Computed values

Task: estimate the r2SCAN+rVV10 result for the (11-1) facet of Li$_{2}$SnSe$_{3}$ (Cc) (terminated by a half-occupied layer of Se over 2 Li and, on the other side, terminated by a half-occupied layer of Se over Sn).
Answer: avg. surface energy γ$_{s}$ 0.53 J m⁻², occupied surface-state level above the bulk VBM 0.64 eV and average isotropic surface stress (positive = tensile) 0.0 N/m